formula & space group & method & Pt-site bond length averaged over the 6 nearest neighbours [Å] \\
\hline
ordered Pt3Te0.5Se3.5 & Cm & r2SCAN+rVV10 & 2.563 \\
PtZrTiSe6 & Cm & r2SCAN+rVV10 & 2.541 \\